Computed values

With r2SCAN+rVV10, we obtain for ferroelectric orthorhombic ZrO2 (space group Pca21) with 3.12% of the anion sites occupied by Se (stress-free, Zr32O62Se2 cell) a mean Bader charge of Zr of 2.66 e, a mean Bader charge of O of -1.34 e and a mean Bader charge of Se of -1.02 e. Calculations on the tetragonal polymorph of ZrO2 (P42/nmc) with 3.12% of its cation sites taken by Ba and 6.25% by Nb (stress-free, one quasi-random Zr29Nb2BaO64 cell) with r2SCAN+rVV10 yield a mean Bader charge of Zr of 2.69 e. With r2SCAN+rVV10, we obtain for O-deficient orthorhombic Pca2_1 ZrO2 with uncompensated vacancies on 1.56% of the O sites (clamped to the polar phase's (111) plane at -2% biaxial strain, in its own lowest orientation, Zr32O63 cell) a mean Bader charge of Zr of 2.65 e and a mean Bader charge of O of -1.34 e.